- amorphous SiO2 with 4.1 OH per nm², reaction O-[C3H9Si]* + Ru(acac)3 → O-Ru(acac)2* + [C3H9Si]acac (Ru(acac)3 = tris(acetylacetonato)ruthenium) at a full inhibitor layer of (dimethylamino)trimethylsilane (bound by SiMe3(NMe2) + H* → SiC3H9* + C2H7N; 2.8 per nm²), 1.45 nm² cell, gas at 10 Pa: transition-state theory on optB88-vdW//r2SCAN+rVV10 (remark: not checked against measurements; crowded by its periodic images; from a constrained structure, not a true saddle; one patch of a glass that a learned potential made; the slab has a lower form; with estimated vibrations) log10 of the rate constant of the reaction from the adsorbed state in s⁻¹ (250 °C) -29.6
- amorphous Si₃N₄ film surface with NH₂ and NH site densities of 4.3 and 4.3 nm⁻², respectively, reaction NH2* + iPrOH → OiPr* + NH3 (iPrOH = isopropanol), 1.16 nm² cell, gas at 10 Pa: transition-state theory on optB88-vdW//r2SCAN+rVV10 (remark: r2SCAN+rVV10 missed its lab check on sticking probabilities; its edge-sharing tetrahedra may be unusually reactive; one patch of a glass that a learned potential made; the slab has a lower form; with estimated vibrations) log10 of the rate constant of the reaction from the adsorbed state in s⁻¹ (250 °C) -2.2